DFT results

Formula	Space group	Case	Theory	Volume [Å3/atom]
rock-salt MgSe	-	-	PET-OMat-S (machine-learned potential)	20.9
Ni3Zn3Ge2	Pm	+1.5% biaxial strain in the (001) plane	PBEsol	12.6
C5Si	P3m1, trigonal	-	PBE	7.3
C4Nb2TaW	Pmm2, orthorhombic	+3% biaxial strain in the (001) plane	MACE-MPA-0 (machine-learned potential)	11.7